Calculated properties

Compound, Space group, System, Theory, Remark, Result
trigonal Ge3SeTe2, P3m1, -, DFT (PBEsol), without LO-TO splitting, maximum zone-center phonon frequency (no LO-TO splitting) 184 1/cm
(100) orthorhombic Ba3Pd2Ga2 surface, Immm, 4.3 Å film, DFT (PBEsol), -, electronic density of states near the Fermi level (within about 0.2 eV) 0.819 states/eV per atom
(110) orthorhombic Si2CGe surface, Fmm2, 8.1 Å film, PET-OMat-S (machine-learned potential), -, E_surf 1.05 J/m2
HfZrTa2Te8, P-3m1, "neutral Te interstitial, 36-atom cell, from the pure elements", vdW-DF, doubtful: it includes the strain energy of another functional's geometry, formation energy 3.05 eV